First-principles data

The reaction O-H* + AlMe3 → O-AlMe2* + CH4 (AlMe3 = trimethylaluminium) at a full inhibitor layer of acetic acid (bound by AcOH + OH* → C2H3O2* + H2O; 3.4 per nm²) on a-SiO2 (4.1 OH/nm²) (1.45 nm² cell, gas at 10 Pa) was studied in transition-state theory on optB88-vdW//r2SCAN+rVV10 (remark: not checked against measurements; one patch of a glass that a learned potential made; the slab has a lower form; with estimated vibrations), where its log10 of the net rate per site in s⁻¹, ignoring competing reactions (150 °C) equals 0.7, its log10 of the net rate per site in s⁻¹, ignoring competing reactions (250 °C) equals 0.6 and its log10 of the net rate per site in s⁻¹, ignoring competing reactions (350 °C) equals 0.2.

Within transition-state theory on rev-vdW-DF2//r2SCAN+rVV10, the reaction O-H* + MoO2Cl2 → O-MoO2Cl* + HCl at a full inhibitor layer of 3-hexyne (bound by hexyne + H* → C6H11*; 2.5 per nm²) on a-HfO2 (6.7 OH/nm²) (1.19 nm² cell, gas at 10 Pa) (remark: not checked against measurements; an unconfirmed saddle; one patch of a glass that a learned potential made; with estimated vibrations) is found to have a log10 of the net rate per site in s⁻¹, ignoring competing reactions (250 °C) of -4.6, a log10 of the net rate per site in s⁻¹, ignoring competing reactions (400 °C) of -3.8 and a log10 of the net rate per site in s⁻¹, ignoring competing reactions (550 °C) of -3.2.

The reaction acetone → C3H5O* + H* (by C-H scission) on clean Mo(110) surface (1.12 nm² cell, gas at 10 Pa) was studied in transition-state theory on rev-vdW-DF2//r2SCAN+rVV10 (remark: this method missed its lab check on sticking probabilities; the adsorbed molecule has a nearly broken bond), where its log10 of the net rate per site in s⁻¹, ignoring competing reactions (150 °C) equals 4.5, its log10 of the net rate per site in s⁻¹, ignoring competing reactions (250 °C) equals 4.5, its log10 of the net rate per site in s⁻¹, ignoring competing reactions (350 °C) equals 4.4 and its log10 of the net rate per site in s⁻¹, ignoring competing reactions (450 °C) equals 4.4.

Within transition-state theory on HSE06-D3(BJ)//r2SCAN+rVV10, the reaction N-[C4H8O]* + Hf(MeCp)2Me(OMe) → N-Hf(MeCp)2(OMe)* + [C4H8O]Me* (Hf(MeCp)2Me(OMe) = methoxo(methyl)bis(methylcyclopentadienyl)hafnium) at a full inhibitor layer of butanal (bound by butanal → C4H8O*; 0.9 per nm²) on a-Si3N4 slab terminated by NH2 (4.3 nm⁻²) and NH (4.3 nm⁻²) (1.16 nm² cell, gas at 10 Pa) (remark: not checked against measurements; a structure isn't fully relaxed; from a constrained structure, not a true saddle; its edge-sharing tetrahedra may be unusually reactive; one patch of a glass that a learned potential made; the final products' energy is unknown; the slab has a lower form; with estimated vibrations) is found to have a log10 of the net rate per site in s⁻¹, ignoring competing reactions (150 °C) of -45.9, a log10 of the net rate per site in s⁻¹, ignoring competing reactions (250 °C) of -38.0 and a log10 of the net rate per site in s⁻¹, ignoring competing reactions (350 °C) of -32.6.

Within transition-state theory on optB88-vdW//r2SCAN+rVV10, the reaction MoO2Cl2 → MoO2Cl* + Cl* at a full inhibitor layer of acetylacetone (enol) (bound by Hacac → C5H7O2* + ½ H2; 2.5 per nm²), less one molecule per cell, on clean Ru(0001) surface (1.57 nm² cell, gas at 10 Pa) (remark: not checked against measurements; an upper limit; with estimated vibrations) is found to have a log10 of the net rate per site in s⁻¹, ignoring competing reactions (250 °C) of 4.2, a log10 of the net rate per site in s⁻¹, ignoring competing reactions (400 °C) of 4.2 and a log10 of the net rate per site in s⁻¹, ignoring competing reactions (550 °C) of 4.0.

The reaction [O]* + HfCp(NMe2)3 → NMe2* + [O]Hf(C5H5)(NMe2)2 (HfCp(NMe2)3 = (cyclopentadienyl)tris(dimethylamido)hafnium) at a full inhibitor layer of butanoic acid (bound by nPrCOOH → C4H7O* + O* + ½ H2; 4.0 per nm²) on clean W(110) surface (1.48 nm² cell, gas at 10 Pa) was studied in transition-state theory on rev-vdW-DF2//r2SCAN+rVV10 (remark: not checked against measurements; from a constrained structure, not a true saddle; the final products' energy is unknown; with estimated vibrations), where its log10 of the net rate per site in s⁻¹, ignoring competing reactions (150 °C) equals -46.7, its log10 of the net rate per site in s⁻¹, ignoring competing reactions (250 °C) equals -39.1 and its log10 of the net rate per site in s⁻¹, ignoring competing reactions (350 °C) equals -34.0.

Within transition-state theory on r2SCAN+rVV10, the reaction O-H* + Ru(EtCp)2 → O-Ru(EtCp)* + EtCpH (Ru(EtCp)2 = bis(ethylcyclopentadienyl)ruthenium) at a full inhibitor layer of bis(dimethylamino)dimethylsilane (bound by SiMe2(NMe2)2 + H* → SiC4H12N* + C2H7N; 1.8 per nm²) on a-Al2O3 (7.2 OH/nm²) (1.11 nm² cell, gas at 10 Pa) (remark: not checked against measurements; one patch of a glass that a learned potential made; the slab has a lower form; with estimated vibrations) is found to have a log10 of the net rate per site in s⁻¹, ignoring competing reactions (150 °C) of -35.5, a log10 of the net rate per site in s⁻¹, ignoring competing reactions (250 °C) of -29.2 and a log10 of the net rate per site in s⁻¹, ignoring competing reactions (350 °C) of -24.9.

The reaction [C2H3O2]* + HfCp2Cl2 → Cl* + [C2H3O2]Hf(C5H5)2Cl* (HfCp2Cl2 = dichlorobis(cyclopentadienyl)hafnium) at a full inhibitor layer of acetic acid (bound by AcOH → C2H3O2* + ½ H2; 6.7 per nm²) on clean Cu(111) surface (1.48 nm² cell, gas at 10 Pa) was studied in transition-state theory on optB88-vdW//r2SCAN+rVV10 (remark: not checked against measurements; a higher saddle may lie on the way; a surface atom is drawn up, over an unknown barrier; an unconfirmed saddle; the product can fall back, so it assumes a further step that takes 1 s; with estimated vibrations), where its log10 of the net rate per site in s⁻¹, ignoring competing reactions (150 °C) equals -17.9, its log10 of the net rate per site in s⁻¹, ignoring competing reactions (250 °C) equals -17.2 and its log10 of the net rate per site in s⁻¹, ignoring competing reactions (350 °C) equals -16.7.